Calculated properties

With CCSD(T)//PBE0-D3(BJ), we obtain for the gas-phase reaction YCp2(OMe) → YCp2 + OMe (remark: not checked against measurements; the program warned about an electronic state) a bond dissociation energy at 298 K (as an enthalpy) of 484.1 kJ/mol.
With CCSD(T)//PBE0-D3(BJ), we obtain for the gas-phase reaction CH2Br2 → CHBr2 + H a bond dissociation energy at 298 K (as an enthalpy) of 407.5 kJ/mol.
Calculations on the gas-phase reaction W(NtBu)2Et2 → W(NtBu)2Et + Et with ωB97M(2)//PBE0-D3(BJ) yield a bond dissociation energy at 298 K (as an enthalpy) of 320.9 kJ/mol.
With r2SCAN-D4//PBE0-D3(BJ), we obtain for the gas-phase reaction SiHCl3 → SiHCl2 + Cl a bond dissociation energy at 298 K (as an enthalpy) of 448.8 kJ/mol.